Calculated properties

Formula & Space group & Case & Method & Remark & Result & experimental value \\
\hline
Nb$_{2}$TiVS$_{8}$ & #65 & - & DFT-PBEsol & - & mean density of states in a window of roughly ±0.4 eV centred on E$_{F}$ 0.582 states/eV per atom; highest Γ-point phonon frequency of the simulation cell 424.6 1/cm & - \\
MgZr$_{6}$Sn & #187 & $\mathrm{Ta_{Zr}}$ (site 1 of 2), substitution level 1/18 & DFT-r2SCAN & - & mean density of states in a window of roughly ±0.4 eV centred on E$_{F}$ 0.777 states/eV per atom & - \\
Fe$_{3}$O$_{4}$ & #38 & - & r2SCAN+rVV10 & - & mean density of states in a window of roughly ±0.4 eV centred on E$_{F}$ 0.297 states/eV per atom; maximum local spin moment 3.804 μ_B & Fe3O4 (Fd-3m): ordered moment 3.82 μB (for Fe, A site, polarized neutron diffraction) \\
ZnMnAsO & #99 & - & EV93 & doubtful & mean density of states in a window of roughly ±0.4 eV centred on E$_{F}$ 0.350 states/eV per atom & - \\